When the (110) surface of Sc3BiTe2 [I4/mmm] (11.7 Å film) is calculated with TM (remark: doubtful: it includes the strain energy of another functional's geometry), the surface energy γ is 0.44 J m-2.